Simulation summary

Q: What does HSE06 on r2SCAN geometries give for an H atom (of a hydroxyl; nearest O at 0.978 and 1.92 Å; its O has Zn at 2.02 Å (which has 4 O), Zn at 2.12 Å (4 O), In at 2.15 Å (5 O)) at interstitial H (charge +1; as a hydroxyl; nearest metals Zn at 2.3 Å, Zn at 2.4 Å, In at 2.6 Å, Zn at 2.7 Å and Ga at 2.9 Å) in low-density amorphous structure of InGaZnO₄ at 4.75 grams per cubic centimetre (remark: such values missed their lab check, which had only other elements; a learned potential made the glass)?
A: The C_Q (e²qQ/h) of ²H is 0.257 MHz and the EFG tensor asymmetry is 0.08.

Q: What does HSE06 on r2SCAN geometries give for an H atom (neighbours Zn at 1.62 Å (which has 3 O), Zn at 1.76 Å (3 O), In at 2.20 Å (5 O); nearest O at 2.49 and 2.53 Å) at interstitial H (charge -1; as H on metal; nearest metals Zn at 1.6 Å, Zn at 1.8 Å, In at 2.2 Å, Zn at 2.6 Å and Zn at 3.4 Å) in non-crystalline In-Zn oxide of metal composition In:Zn = 1:3 (remark: such values missed their lab check, which had only other elements; a learned potential made the glass; usually not the lowest form at this charge; includes a lasting rearrangement of the glass)?
A: The C_Q (e²qQ/h) of ²H is 0.066 MHz and the EFG tensor asymmetry is 0.54.

Q: What does LAK on r2SCAN geometries give for an H atom (neighbours Ga at 1.71 Å (which has 3 O), In at 1.96 Å (5 O); nearest O at 2.74 and 2.80 Å) at an O vacancy holding one H (charge +1; as H on metal; the missing O was bonded to 3 In and 1 Ga; nearest metals In at 2.0 Å, Ga at 2.0 Å, In at 2.7 Å, In at 3.3 Å and Ga at 3.6 Å) in a-In–Ga–Zn–O with cation ratio In:Ga:Zn = 2:1:1 (remark: such values missed their lab check, which had only other elements; a learned potential made the glass)?
A: The C_Q (e²qQ/h) of ²H is 0.053 MHz and the EFG tensor asymmetry is 0.43.

Q: What does HSE06 on r2SCAN geometries give for an H atom (neighbours In at 1.89 Å (which has 5 O), In at 2.24 Å (4 O); nearest O at 2.71 and 2.80 Å) at an O vacancy holding two H (charge +2; as one H on metal and a hydroxyl; the missing O was bonded to 2 In, 1 Ga and 1 Zn; nearest metals In at 2.1 Å, Zn at 2.2 Å, In at 2.2 Å, Ga at 2.4 Å and Ga at 3.7 Å) in a-In–Ga–Zn–O with cation ratio In:Ga:Zn = 10:1:1 (remark: such values missed their lab check, which had only other elements; a learned potential made the glass)?
A: The C_Q (e²qQ/h) of ²H is 0.033 MHz and the EFG tensor asymmetry is 0.51.